First-principles data

* α-lithium iridate (space group C2/m), substitutional Bi on the Ir site, sublattice concentration 1/6: r2SCAN+D3(BJ)-ATM substitutional energy 0.00 eV
* Mn2Fe3Ni3 (space group P4mm), Pd substituting for Ni (next to 4 Fe, 4 Mn and 4 Ni), 1 in 12: DFT-PBEsol (remark: doubtful) substitutional energy 0.27 eV
* PdCu4Sb (space group F-43m), Pt substituting for Cu, 1 in 16: r2SCAN+rVV10 (remark: doubtful: it includes the strain energy of another functional's geometry) substitutional energy -0.16 eV
* MgGeN2 (magnesium germanium nitride) (space group I-42d), substitutional S on the N site, sublattice concentration 1/20: DFT-HSE06 (remark: doubtful: it includes the strain energy of another functional's geometry) substitutional energy 2.77 eV
* Ge6Si5C3 (space group Cm), substitutional N on the C site (next to 4 Ge), sublattice concentration 1/6: DFT-PBEsol substitutional energy -0.50 eV
* In2Al2NP3 (space group Pmm2), substitutional Ge on the P site (site 1 of 2), sublattice concentration 1/12: SevenNet-0 (machine-learned potential) substitutional energy 0.90 eV
* NiAl2O4 (nickel aluminum oxide) (space group I41/amd), substitutional P on the Al site, sublattice concentration 1/8: DFT-PBEsol substitutional energy 3.73 eV
* Sr2Hf3S8 (space group C2/m), substitutional O on the S site (site 2 of 3), sublattice concentration 1/16: DFT-r2SCAN substitutional energy -2.27 eV